First-principles data

Q: What does r2SCAN+D3(BJ) give for V_N^0 (next to 1 Sc and 5 Y) in tetragonal scandium yttrium nitride (Sc3Y2N5) (space group I4/mmm) (supercell size: 50 atoms) (remark: doubtful)?
A: The total magnetization of the cell is 0.000 μ_B and the maximum local spin moment is 0.000 μ_B.

Task: estimate the PBE result for V_Ni^0 in rhombohedral nickel monoxide (space group R-3m) (supercell size: 28 atoms).
Answer: total magnetization of the cell 0.000 μ_B and maximum local spin moment 1.421 μ_B

Task: estimate the revPBE result for V_In^0 (site 1 of 3) in rhombohedral gallium indium oxide (GaIn3O6) (space group R3) (supercell size: 40 atoms).
Answer: total magnetization of the cell 3 μ_B and maximum local spin moment 0.451 μ_B

Q: What does LDA give for Pb_Al in wurtzite aluminum monophosphide (space group P63mc) (1 out of 18) (remark: doubtful)?
A: The total magnetization of the cell is 0.006 μ_B and the maximum local spin moment is 0.000 μ_B.

Task: estimate the PBEsol result for P_S in O3-type sodium thiochromite (space group R-3m) (doped with 25% phosphorus) (remark: doubtful: the moment doesn't fit the electron count, so bands are partly filled on this k-mesh).
Answer: total magnetization of the cell 5.25 μ_B and maximum local spin moment 2.849 μ_B

Task: estimate the PBE result for Co_Cr in tetragonal copper aluminum chromium sulfide (CuAlCr4S8) (space group I-4m2) (1 out of 8).
Answer: total magnetization of the cell 21 μ_B and maximum local spin moment 2.673 μ_B

Task: estimate the PBEsol result for Al substituting for Mn in Mg3MnO4 (space group C2/m) (1 in 6) (remark: doubtful: the moment doesn't fit the electron count, so bands are partly filled on this k-mesh).
Answer: total magnetization of the cell 4.987 μ_B and maximum local spin moment 3.937 μ_B

Task: estimate the WC result for Au_Cd in cubic perovskite cesium cadmium tribromide (doped with 25% gold) (remark: doubtful: the moment doesn't fit the electron count, so bands are partly filled on this k-mesh).
Answer: total magnetization of the cell 0.785 μ_B and maximum local spin moment 0.248 μ_B

Q: What does revPBE give for Cl_S (site 2 of 2) in 4H-zinc(II) sulfide (space group P63mc) (biaxial ε_∥ = +2.4% on (0001), 25% Cl) (remark: doubtful)?
A: The total magnetization of the cell is 0.225 μ_B and the maximum local spin moment is 0.062 μ_B.

Q: What does PBE give for H_i^0 in cubic carbon (space group Fd-3m) (supercell size: 54 atoms) (remark: doubtful)?
A: The total magnetization of the cell is 0.926 μ_B.

Q: What does PBE+D2 give for N_O in trigonal CaH2O2 (space group P-3m1) (1 out of 12)?
A: The total magnetization of the cell is 1 μ_B and the maximum local spin moment is 0.228 μ_B.

Task: estimate the r2SCAN result for N_O (site 4 of 5) in orthorhombic lanthanum polyphosphate (space group C2221) (1 out of 18).
Answer: total magnetization of the cell 1 μ_B

Q: What does PBEsol give for V_Ba^0 in orthorhombic barium copper fluoride (BaCuF4) (space group Cmc21) (supercell size: 24 atoms) (remark: doubtful)?
A: The total magnetization of the cell is 0.000 μ_B and the maximum local spin moment is 0.900 μ_B.

Task: estimate the r2SCAN result for a neutral Ti vacancy in HfZrTi2O8 (space group C222) (36-atom cell).
Answer: total magnetization of the cell 2 μ_B and maximum local spin moment 0.561 μ_B

Q: What does PBE give for Ti_Al in rhombohedral magnesium scandium aluminum oxide (MgScAlO4) (space group R3m) ((0001) biaxial strain ε_∥ = +0.5% (ordered-cell indexing), 1 of 4 sublattice sites) (remark: doubtful)?
A: The total magnetization of the cell is 0.999 μ_B.

Q: What does PBE give for V_Pt^0 in a sheet of platinum disulphide (supercell size: 36 atoms)?
A: The total magnetization of the cell is 4 μ_B and the maximum local spin moment is 0.338 μ_B.

Task: estimate the r2SCAN result for a neutral Al vacancy (next to 3 As and 1 P) in Al3PAs2 (space group Imm2) (30-atom cell) (remark: doubtful: the moment doesn't fit the electron count, so bands are partly filled on this k-mesh).
Answer: total magnetization of the cell 1.255 μ_B and maximum local spin moment 0.276 μ_B

Q: What does rVV10 give for P substituting for O (site 3 of 3) in CrO3 (space group Ama2) (under -1.2% of biaxial strain in the (001) plane, 16.7% P)?
A: The total magnetization of the cell is 5 μ_B.

Q: What does HSE06 give for S_I in tetragonal silver monoiodide (space group I-4m2) ((001)-oriented, in-plane biaxial strain of +3%, 1 of 16 sites doped) (remark: doubtful)?
A: The total magnetization of the cell is 1 μ_B.

Task: estimate the r2SCAN result for V_As^0 in CuPt-ordered AsGa2P (supercell size: 28 atoms) (remark: doubtful).
Answer: total magnetization of the cell 0.432 μ_B and maximum local spin moment 0.038 μ_B

Q: What does PBE+D3(BJ) give for As_S (site 2 of 3) in monoclinic Cd5S5SeZn (space group P2) (1 out of 10) (remark: doubtful)?
A: The total magnetization of the cell is 0.333 μ_B and the maximum local spin moment is 0.202 μ_B.

Task: estimate the PBEsol result for Zr_Al in rhombohedral scandium orthoaluminate (space group R3c) (doped with 12.5% zirconium).
Answer: total magnetization of the cell 1 μ_B and maximum local spin moment 0.163 μ_B

Q: What does LDA give for S substituting for N (site 5 of 6) in GaAl2N3 (space group P3m1) (1 in 24) (remark: doubtful)?
A: The total magnetization of the cell is 0.000 μ_B and the maximum local spin moment is 0.000 μ_B.

Task: estimate the LDA result for V_Hf^0 (site 1 of 2) in tetragonal barium strontium hafnium oxide (BaSr2Hf3O9) (space group P4/mmm) (supercell size: 30 atoms) (remark: doubtful: the moment doesn't fit the electron count, so bands are partly filled on this k-mesh).
Answer: total magnetization of the cell 3.893 μ_B and maximum local spin moment 0.559 μ_B